First-principles data

[RPBE//r²SCAN+rVV10] bare CoO(100) surface, reaction Co* + TiF4(g) → [1 Ti in Co's place, with 2 F adsorbed]* + CoF2(g) at a top Co atom (originally bonded to 5 O), lateral cell area of 1.42 nm² (remark: not checked against measurements; its electronic state is in doubt): ΔE_conv = 1.47 eV
[harmonic transition-state theory on optB88-vdW//rev-vdW-DF2] Al(N(CH₃)₂)2F* → Al(N(CH₃)₂)F* + N(CH₃)₂* on the Al-terminated Ni₂Al₃(101̄1) surface (remark: the same calculation in rev-vdW-DF2 missed its lab check on barriers): 200 °C forward rate constant, log10(k/s⁻¹) = 4.0, 300 °C forward rate constant, log10(k/s⁻¹) = 5.6, 400 °C forward rate constant, log10(k/s⁻¹) = 6.8, log10 of the reverse reaction rate per site in s⁻¹ at unit coverages and 300 °C = 7.7, log10 of the reactive sticking probability at 300 °C = 0.0
[binary-encounter-Bethe (BEB) theory on G0W0 levels//ωB97X-D3(BJ)] gaseous Mo(NtBu)2(OH), name: bis(tert-butylimido)(hydroxo)molybdenum (remark: not checked against measurements): rate coefficient for ionization by electron impact (Maxwell–Boltzmann distribution, k_BT_e = 2 eV) = 1.1e-15 m³/s, rate coefficient for ionization by electron impact (Maxwell–Boltzmann distribution, k_BT_e = 3 eV) = 8.1e-15 m³/s, rate coefficient for ionization by electron impact (Maxwell–Boltzmann distribution, k_BT_e = 5 eV) = 5e-14 m³/s, rate coefficient for ionization by electron impact (Maxwell–Boltzmann distribution, k_BT_e = 10 eV) = 2.5e-13 m³/s
[r²SCAN+rVV10] (100) germanium with a 2×1 dimer reconstruction and every dimer atom singly Cl-terminated, etch step (*Ge)GeCl3 + HF(g) → *GeH + GeCl3F(g) (HF breaking the last Ge-Ge back bond; once the site has reacted with 2 Cl2), periodic slab with a lateral area of 1.28 nm² (remark: includes the strain of a crowded layer; may include the relief of strain in an etched pit): interatomic distance between the newly bonded Ge and H atoms in the product = 1.52 Å
[ωB97M-V//ωB97X-D3(BJ)] gas-phase dissociation ZrCl3(NMe2)⁺ → ZrCl3 + NMe2⁺ (rearranged) (remark: not checked against measurements; a structure keeps a stray imaginary mode): dissociation energy D_0 = 1.03 eV
[RPBE on r²SCAN geometries] orthorhombic zirconium disilicide (Cmcm, No. 63): formation energy = -0.6 eV atom⁻¹ [experiment: formation enthalpy -159 kJ/mol (298 K)]
[DFT-PBEsol] hexagonal ruthenium (P6₃/mmc, No. 194), randomly distributed substitutional Cl on Ru sites, 3.1 defects per 100 lattice sites: density of states at the Fermi level = 0.82 states/(eV atom)
[PBE0-D3(BJ)//ωB97X-D3(BJ)] the reactant complex of the gas-phase protolysis Nb(N(CH3)2)5 + H2O2 → Nb(N(CH3)2)4(OOH) + HN(CH3)2, singlet (remark: not checked against measurements): H − H(separated reactants) at 298 K = -27.9 kJ/mol
[LDA on r²SCAN+rVV10 geometries] slab of Pca2_1 Hf₀.₅Zr₀.₅O₂(001) in contact on both sides with the Si face of short-circuited CoSi₂(001) electrodes, 8 cation planes thick, ordered alloy, fluorite-type CoSi2 strained to fit the film, abrupt single-domain model, polarization counted from cubic fluorite, with 1/2 O added for each outermost cation at its top interface, polarized away from the top interface (remark: not checked against measurements; the electrode is strained by up to 5.1%): shift in the top-electrode electron injection barrier, referenced to the stoichiometric interface = 0.91 eV
[r²SCAN with semicore states] amorphous Ga-Zn oxide (Ga:Zn = 2:1), O atom (bonded to 2 Ga and 2 Zn at 1.88 to 2.16 Å), defect-free, quenched sample 5 (remark: such values missed their lab check; a learned potential made the glass): electric quadrupole coupling constant C_Q of the O-17 nucleus = 3.63 MHz
[r²SCAN+rVV10] hydroxylated hexagonal-phase La₂O₃ (0001) (OH coverage = 10.0 nm⁻²), reaction O-Ta(NMe2)4* + H2O → O-Ta(NMe2)3(OH)* + HNMe2 (co-reactant's ligand exchange; following O-H* + Ta(NMe2)5 → O-Ta(NMe2)4* + HNMe2; the grafted Ta is bonded to one O of the surface), 1.20 nm² slab cell: ΔZPE‡ (transition state minus adsorbed state) = -0.07 eV, zero-point energy correction to the transition-state energy relative to the separated reactants = -0.01 eV, ZPE shift of the initial-state adsorption energy (before reaction) = 0.06 eV, change in the reaction energy on including ZPE, for separated reactants going to separated products = 0.07 eV
[PBEsol on HSE06 geometries] beta-gallium(III) oxide (C2/m, No. 12), Ca-C pair (Ca_Ga–C_O), charge 0, spin 1/2, on the O site with 3 Ga at a mean 1.91 Å and the Ga site with 6 O at a mean 2.00 Å, about C1 symmetry, nucleus: Ga with 6 O at 1.90 to 2.08 Å, 4.45 Å from the atom with the most spin (remark: the isotropic part lacks core polarization): ⁶⁹Ga isotropic hyperfine coupling = 34.8 MHz, dipolar hyperfine coupling T(⁶⁹Ga) (A∥ = A_iso + 2T) = 1.53 MHz
[transition-state theory on ωB97M-V//r²SCAN+rVV10] otherwise adsorbate-free AlN(101̄0) surface, reaction Ga(CH3)3(g) + NH2* → NH(Ga(CH3)2)* + CH4(g) (exchange with a surface group; the two bonds swap partners) at a surface Al atom, next to an H-covered N atom, in-plane cell area 1.23 nm² (remark: not checked against measurements; other bonds change too; the reference surface relaxed to a lower form; the surface rearranged as it relaxed): base-10 logarithm of the per-site rate (s⁻¹, per free site) of barrier crossing from the gas at 1 Torr and 1100 °C = 3.6, base-10 logarithm of the per-site rate (s⁻¹, per free site) of barrier crossing from the gas at 1 Torr and 1350 °C = 3.1, base-10 logarithm of the per-site rate (s⁻¹, per free site) of barrier crossing from the gas at 1 Torr and 1600 °C = 2.7
[DFT-HSE06] diamond cubic silicon (Fd3̄m, No. 227), Co-Zn pair (Coᵢ–Zn_Si), μ_tot(q = 0) = 1 μB, μ_tot(q = -1) = 2 μB (remark: the spin is unsure; such values missed their lab check): reorganisation energy λ for q = 0, starting at the q = -1 equilibrium geometry = 0.11 eV, mean number of phonons emitted (Huang–Rhys factor) on relaxing in charge state 0 from the charge -1 geometry = 5.4, effective mode energy in charge state 0, one-dimensional 0/-1 configuration coordinate = 19 meV, reorganisation energy λ for q = -1, starting at the q = 0 equilibrium geometry = 0.13 eV, mean number of phonons emitted (Huang–Rhys factor) on relaxing in charge state -1 from the charge 0 geometry = 5.9, effective mode energy in charge state -1, one-dimensional 0/-1 configuration coordinate = 23 meV
[rev-vdW-DF2] surface decomposition of CH₃CH(CH₃)NCHCH* to CH₃C(CH₃)NCHCH* + H* on the Al termination of NiAl(100): transition-state C–H bond length for the bond being broken = 1.54 Å, absolute value of the transition-state imaginary frequency, frozen slab = 664 cm-1, q_ads(TS), net Bader charge = -2.81 e, zero-point energy contribution to the forward activation barrier = -0.21 eV
[DFT-HSE06] α-quartz SiO2 (P3221), Mg on Si's site next to Sn on Si's site, charge -1, spin 1/2, about C1 symmetry, nucleus: O with 1 Si at 1.60 Å and 1 Mg at 1.91 Å, 2.31 Å from the atom with the most spin (remark: HSE06, which gave the structure, may spread the hole too far): N_p↑ − N_p↓ in the atom's PAW sphere = 0.287 electrons